Na3RhO4 (space group I4/mmm, tetragonal) by MACE-MPA-0 (machine-learned potential) -> shear modulus (Hill average) 20.14 GPa, Young's modulus (Hill average) 53.91 GPa, elastic constant C11 147.0 GPa, elastic constant C12 62.66 GPa, elastic constant C13 17.30 GPa, elastic constant C33 67.58 GPa
Ru3Co3Ni (space group I4mm, tetragonal) by r2SCAN (remark: doubtful) -> volume 12.3 Å³ per atom
AlSbSe2Te (space group P3m1, trigonal) by HSE06+D3(BJ) -> density of states within about 0.2 eV of the Fermi level 0.030 states/eV per atom
Hf2ZrSiC4 (space group P3m1, trigonal), P3m1-ordered, unlike-pair fraction 10% by HSE06 -> calculated band gap 1.75 eV
CuC2N3 (space group Cmcm) by PET-MAD-S 1.6+D3(BJ) (machine-learned potential) -> volume 13.1 Å³ per atom
ScMn2Zn4 (space group I4/mmm, tetragonal) by HISS (remark: not the ground state) -> density of states within about 0.2 eV of the Fermi level 0.377 states/eV per atom, spin polarisation near the Fermi level -32.30 %, largest spin moment on one atom 4.330 μB
Ca8Pd6CuAg (space group Fmm2, orthorhombic), (100) plane strained biaxially by -1.5% by r2SCAN -> lattice constant a 8.099 Å, lattice constant b 8.652 Å, lattice constant c 21.46 Å, density 4.993 g/cm³, mean distance to the nearest neighbour 2.829 Å, shortest distance from Cu to its first shell of neighbours 2.538 Å
Li2CdSnS4 (space group I-42m, tetragonal) by SevenNet-0 (machine-learned potential) (remark: without LO-TO splitting) -> top optical phonon 319 cm⁻¹
Y2CoNi3Si4 (space group P-4m2, tetragonal), (100) plane strained biaxially by +1.5% by PBEsol+DMFT -> largest lasting moment of a d shell in the paramagnet 0.341 μB, largest instantaneous moment of a d shell 1.431 μB, mass enhancement of the quasiparticles 1.294
ordered Sc0.5Ga1.5NAs (space group Cm, monoclinic), external pressure of 3 GPa by PBEsol -> density of states within about 0.2 eV of the Fermi level 0.120 states/eV per atom
ScRu2P2 (space group I4/mmm, tetragonal) by PBEsol -> energy of formation -1.02 eV per atom
Nb2Ni2Zn3 (space group C2/m), -1% uniaxial strain along [010] by r2SCAN -> density of states within about 0.2 eV of the Fermi level 0.632 states/eV per atom, energy relative to the unstrained cell 0.606 meV/atom, uniaxial stress, positive in tension -1.161 GPa
Ni3Cu (space group Pmmn) by MACE-MPA-0 (machine-learned potential) -> volume 11.2 Å³ per atom
Hf5Os4Co (space group P4/mmm, tetragonal), (001) plane strained biaxially by -3% by r2SCAN -> density of states within about 0.2 eV of the Fermi level 0.265 states/eV per atom, largest spin moment on one atom 1.430 μB
CZGS (space group Aem2, orthorhombic) by r2SCAN -> volume 18.5 Å³ per atom
hafnia (space group Pbcn, orthorhombic), ε_[001] = -1.5%, uniaxial by r2SCAN -> hole mass (harmonic mean over directions) 2.587 m_e, energy relative to the unstrained cell 2.092 meV/atom, uniaxial stress, positive in tension -3.503 GPa